Computed values

Formula & Space group & System & Functional & Remark & Result \\
\hline
wurtzite-structure AlN with 33.3% of its cation sites occupied by Lu & - & (0001) film at +3% biaxial strain, one quasi-random Al32Lu16N48 cell & r2SCAN+rVV10 & the same calculation in HSE06 missed its lab check & theoretical energy gap (counting any defect levels) 3.1 eV \\
gas-phase reaction SiMe2(OMe)2 → SiMe2(OMe) + OMe & - & - & PBE0-D3(BJ) & - & length of the Si-O bond to the dissociating ligand before dissociation 1.648 Å; cumulative Wiberg-Mayer bond order of the leaving ligand to the remaining fragment 0.77; relaxed stretching force constant of the bond being broken 445 N/m; atoms-in-molecules (AIM) charge on the leaving ligand in the reactant -0.83 e; D$_{e}$ (frozen fragment geometries) 496 kJ mol⁻¹ \\
gas-phase DEA reaction GeH$_{2}$(NH$_{2}$)$_{2}$ + e⁻ → GeH(NH$_{2}$)$_{2}$ + H⁻ & - & - & ωB97M-V//ωB97X-D3(BJ) & not checked against measurements & reaction threshold energy from thermochemistry at 0 K 2.65 eV \\
gas-phase reaction ZrH3 → ZrH2 + H & - & - & a collision-limit estimate on CCSD(T)//PBE0-D3(BJ) & not checked against measurements; a ground state's spin is unsure & upper bound on log10(k∞/s⁻¹) at 200 °C -18.1; upper bound on log10(k∞/s⁻¹) at 300 °C -12.1; upper bound on log10(k∞/s⁻¹) at 400 °C -7.9 \\
the gas-phase ligand exchange Ir(acac)(CO)2 + Al(C2H5)3 → Ir(C2H5)(CO)2 + Al(C2H5)2(acac) & - & acac: acetylacetonate & ωB97M-V//ωB97X-D3(BJ) & not checked against measurements & activation enthalpy at 298 K relative to the separated reactants on the singlet surface -20.0 kJ mol⁻¹ \\
amorphous In-Ga-Zn oxide (In:Ga:Zn = 2:1:2) & - & Ga atom (with a share of the trapped electrons; neighbours O at 1.91, 1.96 and 1.99 Å; nearest metal Ga at 2.54 Å; 1.62 Å from the defect) at an O vacancy (charge 0; the missing O was bonded to 1 In and 2 Ga; nearest metals Ga at 1.6 Å, Ga at 1.6 Å, In at 2.7 Å, Ga at 3.2 Å and Zn at 3.3 Å) & r2SCAN ΔSCF & not checked against measurements; a learned potential made the glass & Ga 2p core-level shift (CLS) from the mean Ga binding energy in the pristine film 0.14 eV \\
monoclinic gallium(III) oxide & - & C$_{O}$–N$_{O}$ center, charge 0, spin 1/2, on the O site with 3 Ga at a mean 1.87 Å and the O site with 3 Ga at a mean 1.87 Å, about Cs symmetry, nucleus: Ga with 4 O at 1.84 to 1.87 Å, 4.75 Å from the atom with the most spin, mean of 2 alike & HSE06 & this charge is never the stable one; the isotropic part lacks core polarization & principal value of A(⁶⁹Ga) closest to zero 11.7 MHz; middle principal value of A(⁶⁹Ga) by magnitude 12.0 MHz; ⁶⁹Ga principal hyperfine coupling constant (largest in magnitude) 16.2 MHz \\
gas-phase dissociative ionization e⁻ + WO2H(OiPr) → WO2H⁺ + OiPr + 2 e⁻ & - & - & B2GP-PLYP-D3(BJ)//ωB97X-D3(BJ) & not checked against measurements & reaction threshold energy from thermochemistry at 0 K 14.08 eV \\
reaction of the SiGe model cluster SiH$_{2}$(GeH$_{3}$)-GeH$_{3}$ with HF$_{2}$⁻ and NH$_{4}$⁺ in water that breaks the Si–Ge bond & - & 3 further explicit waters, etchant at 1 mol/L, its parts already together, associative path & ωB97M-V/SMD//B3LYP-D4 & this method missed its lab check; the change with temperature is unreliable; rough, as its top isn't a saddle; ωB97M-V's barriers for Ge and SiGe are far above those from measured etch rates & activation free energy at 80 °C (largest rise from the reactants or any earlier minimum) 95.1 kJ mol⁻¹; base-10 logarithm of the per-bond Eyring rate in s⁻¹ at 80 °C and a pre-associated etchant concentration of 1 mol L⁻¹ -1.2 \\
monoclinic hafnia & P2$_{1}$/c, No. 14 & point defect Mo$_{i}$, charge -1, spin 1/2, about C1 symmetry, nucleus: Mo with 5 O at 2.12 to 2.36 Å and 3 Hf at 2.53 to 2.82 Å, part of the defect and with the most spin & r2SCAN on HSE06 geometries & not checked against measurements & ⁹⁵Mo quadrupolar coupling constant C$_{Q}$ 4.17 MHz \\
O$_{2}$ interstitial in amorphous In-Zn oxide with a cation ratio of In:Zn = 2:1 & - & at a site beside a void where it rests at charge 0 as a triplet O2 molecule, with O bonded to Zn at 2.33 Å, and O bonded to Zn at 2.35 Å & HSE06 (relaxed in HSE06) & a learned potential made the glass; not checked against measurements, and a related check on crystals missed; one site in one model; includes a lasting rearrangement of the glass & (0/2-) transition level below the conduction band 0.72 eV; (0/-) acceptor level below the conduction band 0.84 eV; (-/2-) double acceptor level below the conduction band 0.60 eV \\
the reaction Al(CH3)2(Cp)* → Al(CH3)2* + (Cp)* on Al-terminated γ-TiAl(110) & - & - & optB88-vdW//rev-vdW-DF2 & this method puts whole depositions too far uphill & ΔE$_{rxn}$ (species adsorbed separately) -0.08 eV \\
gadolinium-doped Hf$_{0.5}$Zr$_{0.5}$O$_{2}$, antipolar orthorhombic phase (Pbca), 6.25% of cation sites doped, 1.56% of oxygen sites vacant as compensation & - & clamped to the polar phase's (111) plane at -1% biaxial strain, in its own lowest orientation, one quasi-random Hf15Zr15Gd2O63 cell & r2SCAN+rVV10 & - & ECN of O 3.4; average bond distance of O to its bonded neighbors 2.136 Å \\
acid dissociation [Ge(C$_{2}$H$_{3}$O$_{2}$)(OH)$_{3}$(H$_{2}$O)] ⇌ [Ge(C$_{2}$H$_{3}$O$_{2}$)(OH)$_{4}$]⁻ + H⁺ in water & - & ligand, in any protonation state: acetate & ωB97M-V/SMD//B3LYP-D4 with 12 explicit outer waters & this method missed its lab check; the method's mean absolute error on like measurements is 1.6 log units & pKa value at 25 °C 2.9; standard Gibbs free energy of reaction at 25 °C 16.8 kJ mol⁻¹ \\
Al(CH$_{3}$)I$_{2}$* → Al(CH$_{3}$)I* + I* on Mo(110) & - & - & harmonic transition-state theory on optB88-vdW//rev-vdW-DF2 & the same calculation in rev-vdW-DF2 missed its lab check on barriers; the path may not begin at the reactant's pose & log10 of the reactive sticking coefficient at 300 °C 0.0 \\
an isolated pair of neutral Be and Se atoms & - & lowest electronic state found, classical scattering by the repulsive part of the potential, Se striking Be at rest, by laboratory energy & scalar-relativistic r2SCAN & not checked against measurements & stopping cross section due to elastic nuclear collisions at 976 eV 366 eV Å²; stopping cross section due to elastic nuclear collisions at 2929 eV 568 eV Å²; stopping cross section due to elastic nuclear collisions at 9763 eV 820 eV Å²; stopping cross section due to elastic nuclear collisions at 29288 eV 939 eV Å² \\
amorphous TiO$_{2}$ with 4.1 OH per nm², carrying the product of O-H* + MoCl$_{5}$ → O-MoCl$_{4}$* + HCl & - & H2 adsorbed, 1.46 nm² cell & transition-state theory on optB88-vdW//r2SCAN+rVV10 & not checked against measurements; one patch of a glass that a learned potential made & log10 k$_{des}$ (k$_{des}$ in s⁻¹) for desorption of the intact molecule at 350 °C 13.1; log10 k$_{des}$ (k$_{des}$ in s⁻¹) for desorption of the intact molecule at 450 °C 13.1 \\
amorphous In-Ga-Zn oxide (In:Ga:Zn = 1:3:2) & - & O atom (bonded to 2 In, 1 Ga and 1 Zn at 1.87 to 2.40 Å), defect-free, quenched sample 3 & r2SCAN & such values missed their lab check; a learned potential made the glass & ¹⁷O quadrupolar coupling constant C_Q -2.26 MHz; EFG asymmetry parameter η 0.70 \\
LaPt2Si2 & P4/nmm & r2SCAN structure & HSE06 & - & G/A (ballistic) across (001) 0.291 ×10¹⁵ S/m²; G/A (ballistic) across (100) 0.674 ×10¹⁵ S/m²; G/A (ballistic) across (110) 0.661 ×10¹⁵ S/m²; G/A (ballistic) across (101) 0.630 ×10¹⁵ S/m²; G/A (ballistic) across (111) 0.637 ×10¹⁵ S/m² \\
Y_Hf–V_O complex at the head-to-tail 90° (011) domain wall in orthorhombic Pca21 HfO$_{2}$ & - & a twin that exchanges b and c, by the operation (a,c,b), charge +1, defect at (0.5, 0, 0.5) and (0.25, -0.25, 0.75) of the non-polar parent's cell, 3-fold O site, one defect per 74 Å² of wall, wall moving with oxygen staying in its cation tetrahedron & r2SCAN+rVV10 & not checked against measurements; the periodic cell distorts the wall's potential step; the wall slides freely from some places; only estimated from the clean wall's barrier; uncorrected for its images' field, which can attract the wall & overall activation energy for the domain wall to cross the defect, easier direction 1.035 eV; overall migration barrier of the domain wall past the defect in the harder direction 1.134 eV \\
InGaZnO$_{4}$ in the amorphous phase & - & Ga atom (bonded to 4 O; to 5 O without the defect; 3.66 Å from the defect) at an O vacancy holding one H (charge +1; as H on metal; the missing O was bonded to 2 Ga and 1 Zn; nearest metals Ga at 1.8 Å, Zn at 2.0 Å, Ga at 2.8 Å, Zn at 3.2 Å and In at 3.3 Å) & HSE06 on r2SCAN geometries & such values missed their lab check; a learned potential made the glass & nuclear quadrupole coupling constant C_Q of ⁷¹Ga 23.1 MHz \\
gas-phase DI process e⁻ + Mn(O$_{2}$CH) → Mn + O$_{2}$CH⁺ + 2e⁻ accompanied by isomerization of the fragment ion & - & - & ωB97M-V//ωB97X-D3(BJ) & not checked against measurements & reaction threshold energy from thermochemistry at 0 K 11.07 eV \\
CoSn & P6/mmm, No. 191 & glide by [0001] on the (01-10) slip plane, between atomic planes 1.51 Å apart & r2SCAN & - & slip vector magnitude 4.190 Å \\
decomposition of chemisorbed or physisorbed CH$_{3}$N(C)CH$_{2}$CH$_{2}$NCH$_{2}$ to surface-bound CH$_{3}$N(C)CH$_{2}$CH$_{2}$NCH and H on Al/Ni-terminated NiAl(110) & - & - & harmonic transition-state theory on optB88-vdW//rev-vdW-DF2 & the same calculation in rev-vdW-DF2 missed its lab check on barriers & log10(k$_{1}$/s⁻¹), forward step, T = 200 °C 8.0; log10(k$_{1}$/s⁻¹), forward step, T = 300 °C 8.9; log10(k$_{1}$/s⁻¹), forward step, T = 400 °C 9.5; log10 of the reverse rate constant in s⁻¹ at 300 °C, per site at unit coverages 7.8 \\
magnesia & - & point defect Zr$_{Mg}$, in its lowest form at each charge & HSE06 & not checked against measurements & (2+/+) double donor level above the valence band 4.92 eV; linear pressure coefficient of ε(+2/+1) − E$_{VBM}$ -6 meV/GPa; pressure derivative of the (+2/+1) level depth below the conduction-band minimum 70 meV/GPa \\
La$_{5}$Pb$_{3}$P & P6$_{3}$/mcm, No. 193 & r2SCAN structure & LAK & its Fermi surface is small, so slight doping could change this greatly & ρλ along the a axis at constant λ 269 ×10⁻¹⁶ Ω m²; resistivity–mean free path product for transport along c, constant-λ approximation 227 ×10⁻¹⁶ Ω m²; ratio λ/⟨σ⟩ of mean free path to direction-averaged conductivity (constant λ) 254 ×10⁻¹⁶ Ω m² \\
Si(OEt)4 adsorbed on bare CoSi2(111), ending in a Si-Co-Si trilayer & - & coverage 0.91 per nm², intact & r2SCAN+rVV10 & - & E$_{def}$,surf 0.13 eV; adsorbate strain energy (distortion/interaction analysis) 4.96 eV; E$_{int}$ between the deformed adsorbate and surface -6.77 eV; nonlocal dispersion component of E$_{ads}$ -0.97 eV \\
O-vacancy defect near the interface of an amorphous Al$_{2}$O$_{3}$ film on amorphous In$_{3}$GaZn$_{2}$O$_{8}$ & - & 1.1 Å into the amorphous In3GaZn2O8 from interface 1, at a site bonded to 1 Ga + 1 In + 1 Zn & HSE06 & one site in one model; this method missed its lab check & isotropic In-115 hyperfine coupling constant of the atom with the largest spin density, charge state +1 8343.1 MHz \\
gas-phase reaction Ir(cod)Cp → IrCp + cod & - & cod: 1,5-cyclooctadiene & a collision-limit estimate on r2SCAN-D4//PBE0-D3(BJ) with Lindemann falloff & not checked against measurements; the products need a change of spin & upper bound on the rate constant as log10(k/s⁻¹), 300 °C, 100 Pa N$_{2}$ -24.2 \\
the reaction Ta(NH2)F* → Ta(NH2)* + F* on N-terminated ε-TaN(10-11) & - & - & harmonic transition-state theory on RPBE//rev-vdW-DF2 & - & log10(k$_{1}$/s⁻¹), forward step, T = 200 °C 1.7; log10(k$_{1}$/s⁻¹), forward step, T = 300 °C 3.5; log10(k$_{1}$/s⁻¹), forward step, T = 400 °C 4.9; log10 of the reverse rate constant in s⁻¹ at 300 °C, per site at unit coverages 7.6 \\
aqueous [Ce(HO$_{2}$)(H$_{2}$O)$_{6}$]²⁺ ion & - & distorted square antiprismatic, doublet, ligand bound by 1 O and 1 OH, protonated at coordinated O; ligand, in any protonation state: peroxide & B3LYP-D4/C-PCM with no outer waters & - & interatomic distance from Ce to the ligand's O donor atom 2.296 Å; bond length from Ce to the ligand's OH 2.549 Å; d$_{min}$(Ce–OH2) 2.583 Å; longest Ce–O(H2O) bond 2.616 Å \\
bare (0001)-oriented Ru & - & band of the C-H stretch of CH3 bonded to N (the 2nd highest in wavenumber of 5 such; 4 modes per cell) at the reacting site after the step Hf(NMe2)4 → Hf(NMe2)3* + NMe2*, 1.0 nm² cell & PBEsol & such values missed their lab check in r2SCAN+rVV10; the product may have lower forms & intensity-weighted centroid of the harmonic frequencies 2880 cm^-1 \\